Computed values

Q: What does RPBE give for a (101̄0)-oriented surface of RhPtSb₂ (P3̄m1)?
A: The DFT-RPBE CH₃ adsorption energy is 1.07 eV.

Q: What does RPBE give for a (0001)-oriented surface of Co₂PtCu (R3̄m)?
A: The DFT-RPBE CH₃ adsorption energy is 0.83 eV, the RPBE ΔE_ads(*C) is 3.40 eV and the E_ads(C) − E_ads(CH₃) (RPBE) is 2.57 eV.

Task: estimate the RPBE result for a (100)-oriented surface of MgCuGe (P4/nmm).
Answer: DFT-RPBE CH₃ adsorption energy 0.79 eV

Task: estimate the RPBE result for a (112)-oriented surface of Pd₅InP (P4/mmm).
Answer: DFT-RPBE CH₃ adsorption energy 1.08 eV